{"compound": "distorted, bare (100) slab of cubic TaN", "system": "surface Ta atom (bonded to 5 N, and to O of the adsorbate; 0.6 Å below the adsorbate-free surface's top heavy atom; one of 2 alike) beside intact adsorbed EtCOOH, areal coverage of 0.65 per square nanometer", "method": "PBEsol ΔSCF on r2SCAN+rVV10 geometries", "remark": "its lab check passed, but had no case like this; the thin slab distorts; the surface is metastable, as it has a lower form; the slab is probably too thin, so it may be 0.4 eV off; at best metastable, as a reacted form is lower", "core-level Ta 4f7/2 binding-energy shift (relative to the substrate's own line) [eV]": -0.17}